r2SCAN meta-GGA predicts that tetragonal CdSe (cadmium selenide) [I4/m] (remark: without LO-TO splitting) has an ω_max(Γ) of 220 1/cm.
GGA-PBEsol predicts that orthorhombic Ga₂Al₃P₃As₂ [Imm2] (remark: without LO-TO splitting) has an ω_max(Γ) of 427 1/cm.
HSE06 hybrid DFT gives tetragonal Ti₃Mo₂Pt [P4/mmm] (at 2 GPa) (remark: without LO-TO splitting) an ω_max(Γ) of 303 1/cm.
r2SCAN meta-GGA predicts that monoclinic SrPbC₄N₄S₄ [C2] (on the lattice of BaPbC4N4S4) (remark: without LO-TO splitting) has an ω_max(Γ) of 2076 1/cm.
HSE06 hybrid DFT gives rhombohedral Cd₃Zn₄Se₇ [R3m] (+1% biaxial strain in the (0001) plane) (remark: without LO-TO splitting) an ω_max(Γ) of 238 1/cm.
r2SCAN meta-GGA gives orthorhombic NbSi₄C₅ [Imm2] (remark: without LO-TO splitting) an ω_max(Γ) of 870 1/cm.
GGA-PBEsol gives hexagonal SrAu₅ [P6/mmm] (on the lattice of SrPt5) (remark: without LO-TO splitting) an ω_max(Γ) of 238 1/cm.
r2SCAN meta-GGA predicts that orthorhombic YPb₂ [Cmcm] (+0.75% biaxial strain in the (100) plane) (remark: without LO-TO splitting) has an ω_max(Γ) of 148 1/cm.